Calculated properties

Pt₂Ta₄N₃ (P6₃/mmc, #194) / PBEsol / net spin moment: 0.00 μB/atom